compound, symmetry, system, functional, remark, result
In4AlGaTe2Se4, Cm, -, r2SCAN+D4, doubtful: it includes the strain energy of another functional's geometry, energy of mixing from In2GaTeSe2 and In2AlTeSe2 in the Cm structure 6.248 meV/atom
Pd₂Au intermetallic, "I4/mmm, no. 139", "Ga_Au center, substitution level 1/9", BEEF-vdW, -, density of states within about 0.4 eV of the Fermi level 1.082 states/eV per atom
manganese cobalt silicide (Mn₃CoSi), "P2₁3, no. 198", "(001) slab, t_film = 6.0 Å", PET-OMat-S (machine-learned potential), -, surface energy 2.48 J/m2
hexagonal CoMnGe, -, "Si_Ge center, substitution level 1/12", HSE12s, "doubtful: the cells may be in different spin or electronic states, so their differences needn't come from the stated change", density of states within about 0.4 eV of the Fermi level 0.286 states/eV per atom; spin polarisation near the Fermi level -7.64 %; net spin moment of the cell 61.62 μB; largest spin moment on one atom 4.088 μB